Relaxed structures from a DFT study of Ge on Cd's site in CdTe (F-43m)

They can include metastable forms, forms that only their symmetry keeps from distorting, and reference structures, such as a clean host or a free molecule. Many lattices were held, and may come from another functional. Learned potentials proposed many of the starting structures, and made any amorphous part.

A supercell with the defect (107 Cd, 1 Ge and 108 Te atoms), relaxed in r2SCAN:
216
Lattice="0 0 19.6721 0 19.6724 0 -19.6724 0 0" pbc="T T T"
Cd -13.118 0 0
Cd -6.558 0 0.001
Cd -16.372 3.301 -0.001
Cd -9.837 3.281 0
Cd -3.289 3.289 0.006
Cd -6.562 6.562 0.001
Cd 0.001 6.558 0.001
Cd -16.392 9.838 -0.001
Cd -9.835 9.835 -0.001
Cd -3.282 9.837 0
Cd -13.107 13.108 0
Cd -6.566 13.107 -0.001
Cd 0 13.118 0
Cd -9.837 16.391 -0.001
Ge -19.66 19.661 0.006
Te -11.477 1.64 1.639
Te -4.921 1.639 1.641
Te -14.74 4.933 1.645
Te -8.199 4.919 1.639
Te -1.638 4.92 1.641
Te -18.032 8.199 1.64
Te -11.473 8.202 1.642
Te -4.918 8.198 1.64
Te -14.756 11.478 1.64
Te -8.202 11.472 1.642
Te -1.64 11.477 1.64
Te -4.934 14.74 1.645
Te -18.036 14.762 1.636
Te -11.477 14.756 1.64
Te -14.76 18.035 1.636
Te -8.199 18.033 1.64
Te -18.001 1.69 1.673
Te -1.692 18.004 1.669
Cd -16.383 0.008 3.289
Cd -9.837 0.001 3.281
Cd -3.304 0.003 3.302
Cd -13.113 3.282 3.282
Cd -6.559 3.282 3.28
Cd -0.001 3.304 3.303
Cd -16.391 6.561 3.281
Cd -9.837 6.559 3.279
Cd -3.281 6.559 3.28
Cd -13.117 9.84 3.279
Cd -6.559 9.836 3.279
Cd -0.001 9.837 3.281
Cd -16.397 13.123 3.275
Cd -9.84 13.117 3.279
Cd -3.283 13.113 3.283
Cd -13.121 16.396 3.276
Cd -6.562 16.392 3.282
Cd -0.011 16.386 3.286
Te -14.744 1.643 4.928
Te -8.198 1.641 4.919
Te -1.64 1.64 4.918
Te -18.027 4.934 4.934
Te -11.473 4.921 4.92
Te -4.917 4.917 4.917
Te -14.752 8.2 4.92
Te -8.196 8.196 4.919
Te -1.64 8.198 4.919
Te -18.033 11.478 4.916
Te -11.476 11.476 4.919
Te -4.92 11.473 4.92
Te -1.644 14.746 4.927
Te -14.756 14.756 4.916
Te -8.2 14.752 4.92
Te -18.037 18.036 4.912
Te -11.477 18.033 4.917
Te -4.934 18.028 4.933
Cd -13.109 0.001 6.564
Cd -6.567 0.003 6.565
Cd 0 0 6.555
Cd -16.39 3.282 6.56
Cd -9.836 3.282 6.558
Cd -3.28 3.281 6.557
Cd -13.116 6.559 6.557
Cd -6.555 6.555 6.556
Cd -0.001 6.567 6.566
Cd -16.393 9.84 6.555
Cd -9.837 9.836 6.555
Cd -3.281 9.835 6.558
Cd -13.117 13.117 6.555
Cd -6.559 13.115 6.557
Cd -0.001 13.11 6.562
Cd -16.396 16.397 6.55
Cd -9.84 16.393 6.555
Cd -3.283 16.391 6.559
Te -18.033 1.64 8.196
Te -11.472 1.643 8.2
Te -4.919 1.641 8.198
Te -14.752 4.92 8.2
Te -8.195 4.918 8.198
Te -1.64 4.918 8.198
Te -18.03 8.202 8.199
Te -11.474 8.196 8.198
Te -4.918 8.195 8.198
Te -14.753 11.476 8.196
Te -8.196 11.473 8.198
Te -1.642 11.473 8.199
Te -18.033 14.756 8.194
Te -11.475 14.753 8.195
Te -4.921 14.752 8.199
Te -14.755 18.033 8.194
Te -8.201 18.03 8.199
Te -1.64 18.033 8.196
Cd -16.391 0 9.835
Cd -9.835 0.002 9.836
Cd -3.281 0 9.835
Cd -13.114 3.282 9.838
Cd -6.556 3.28 9.838
Cd 0 3.282 9.835
Cd -16.393 6.559 9.837
Cd -9.836 6.555 9.838
Cd -3.279 6.556 9.838
Cd -13.117 9.836 9.836
Cd -6.555 9.835 9.837
Cd -0.001 9.836 9.836
Cd -16.393 13.117 9.831
Cd -9.836 13.116 9.835
Cd -3.281 13.114 9.836
Cd -13.116 16.392 9.831
Cd -6.559 16.393 9.836
Cd -0.001 16.391 9.835
Te -14.754 1.64 11.475
Te -8.197 1.641 11.475
Te -1.638 1.638 11.475
Te -18.033 4.918 11.475
Te -11.474 4.918 11.478
Te -4.917 4.917 11.477
Te -14.753 8.196 11.476
Te -8.194 8.195 11.478
Te -1.64 8.198 11.475
Te -18.03 11.472 11.47
Te -11.474 11.473 11.475
Te -4.917 11.474 11.477
Te -14.751 14.751 11.471
Te -8.195 14.752 11.476
Te -1.64 14.754 11.474
Te -18.032 18.032 11.473
Te -11.471 18.029 11.469
Te -4.919 18.033 11.474
Cd -13.105 0.001 13.104
Cd -6.562 0 13.11
Cd 0.001 -0.001 13.114
Cd -16.393 3.281 13.113
Cd -9.835 3.28 13.117
Cd -3.278 3.278 13.117
Cd -13.117 6.555 13.117
Cd -6.555 6.555 13.117
Cd 0.001 6.562 13.11
Cd -16.393 9.836 13.113
Cd -9.835 9.835 13.117
Cd -3.279 9.835 13.117
Cd -13.114 13.115 13.113
Cd -6.555 13.116 13.117
Cd -0.002 13.106 13.104
Cd -16.39 16.39 13.109
Cd -9.835 16.392 13.112
Cd -3.281 16.393 13.113
Te -4.923 1.639 14.749
Te -1.639 4.923 14.75
Te -18.027 14.738 14.737
Te -14.737 18.026 14.736
Te -18.032 1.638 14.751
Te -11.475 1.64 14.754
Te -14.756 4.917 14.755
Te -8.195 4.917 14.756
Te -18.033 8.198 14.754
Te -11.474 8.195 14.754
Te -4.916 8.195 14.756
Te -14.752 11.473 14.752
Te -8.194 11.474 14.754
Te -1.64 11.476 14.754
Te -11.471 14.751 14.751
Te -4.917 14.755 14.755
Te -8.198 18.033 14.753
Te -1.639 18.032 14.752
Cd -16.368 0.001 16.366
Cd -9.837 0 16.391
Cd -19.668 3.288 16.383
Cd -13.116 3.28 16.392
Cd -6.556 3.278 16.394
Cd -16.393 6.558 16.391
Cd -9.834 6.556 16.392
Cd -3.278 6.555 16.394
Cd -13.114 9.835 16.391
Cd -6.555 9.835 16.393
Cd 0 9.838 16.391
Cd -16.39 13.113 16.389
Cd -9.834 13.114 16.391
Cd -3.281 13.117 16.392
Cd -13.112 16.389 16.389
Cd -6.559 16.393 16.391
Cd -0.001 16.369 16.368
Cd -3.289 19.667 16.384
Te -14.754 1.639 18.032
Te -8.198 1.639 18.033
Te -1.657 1.657 18.016
Te -18.032 4.92 18.034
Te -11.475 4.918 18.032
Te -4.923 4.923 18.033
Te -14.754 8.198 18.032
Te -8.197 8.197 18.031
Te -1.638 8.197 18.034
Te -18.033 11.477 18.033
Te -11.472 11.472 18.03
Te -4.918 11.475 18.033
Te -14.742 14.742 18.028
Te -8.197 14.754 18.032
Te -1.64 14.755 18.033
Te -17.996 17.997 17.977
Te -11.476 18.032 18.032
Te -4.922 18.032 18.033
Cd -13.107 6.566 19.67
Cd -16.381 16.382 19.662
Cd -3.304 16.371 19.67
